According to rev-vdW-DF2, Pd_Ni in the outermost plane of δ-Ni2Si(100) (Ni termination) (c > a > b cell setting) (remark: this method missed its lab check on pure metals) has a segregation energy (from the like site 4.4 Å deep, negative if this site is favored) of -0.43 eV.